Calculated properties

Formula & Space group & Case & Theory & Bandgap calculated with G0W0 [eV] \\
\hline
titanium tungsten oxide Ti$_6$WO$_{15}$ & No. 11 & - & G₀W₀@r2SCAN & 2.85 \\
Na$_3$Li(SO$_4$)$_2$ & No. 2 & - & G₀W₀@r2SCAN & 9.51 \\
SiP$_2$O$_7$ & No. 176 & - & G₀W₀@r2SCAN & 10.15 \\
strontium bismuth indium oxide Sr$_2$BiInO$_6$ & No. 14 & against: water & G₀W₀@r2SCAN & 2.60 \\
Cs2Rb2BaSrTh2O8 & P2 & - & G₀W₀@r2SCAN & 5.28 \\
Na2Ba2O3 & R-3m & - & G₀W₀@r2SCAN & 4.75 \\
(H$_3$O)UO$_2$(HSeO$_3$)(SeO$_4$) & No. 14 & - & G₀W₀@r2SCAN & 6.43 \\
CaLu3BiSi3O13 & P-3 & - & G₀W₀@r2SCAN & 6.30 \\
sodium strontium oxide Na$_2$SrO$_2$ & No. 164 & - & G₀W₀@r2SCAN & 5.24 \\
rubidium lutetium bismuth oxide Rb$_4$Lu$_3$BiO$_8$ & No. 194 & - & G₀W₀@r2SCAN & 4.44 \\
bismuth vanadium tungsten oxide BiVWO$_7$ & No. 4 & - & G₀W₀@r2SCAN & 2.94 \\
Ga$_2$AlSe$_2$S$_2$ & No. 58 & - & G₀W₀@r2SCAN & 2.95 \\
Li$_6$Ba$_8$Mg$_2$NF$_{23}$ & No. 44 & - & G₀W₀@r2SCAN & 4.75 \\
MgGaIO$_6$ & No. 102 & atoms: as cut & G₀W₀@r2SCAN & 3.64 \\
Mo3O8(NO3)2 & Imm2 & - & G₀W₀@r2SCAN & 3.25 \\
BiInHf$_2$Ti$_4$O$_{16}$ & No. 13 & - & G₀W₀@r2SCAN & 3.15 \\